[r2SCAN meta-GGA] hexagonal Zr3CdC2 (space group P63/mmc): total magnetic moment per atom = 0.0 μB per atom
[r2SCAN meta-GGA] Ag2MgGeTe4 (space group I-4): total magnetic moment per atom = 0.0 μB per atom
[r2SCAN meta-GGA] orthorhombic KWSbO6 (space group Ima2): total magnetic moment per atom = 0.0 μB per atom
[HSE06 hybrid DFT] monoclinic Mg4ScAl3Cr4S16 (space group P2/m): total magnetic moment per atom = 0.0 μB per atom
[r2SCAN meta-GGA] triclinic Ba2PbO3 (space group P-1): total magnetic moment per atom = 0.0 μB per atom
[r2SCAN+rVV10] tetragonal CeSbSe (space group P4/nmm) (remark: the magnetic order is undecided): total magnetic moment per atom = 0.3 μB per atom
[r2SCAN+U] Ca4MnO5 (space group C2/m): total magnetic moment per atom = 0.0 μB per atom
[r2SCAN meta-GGA] tetragonal La16IrSi11 (space group P-4): total magnetic moment per atom = 0.0 μB per atom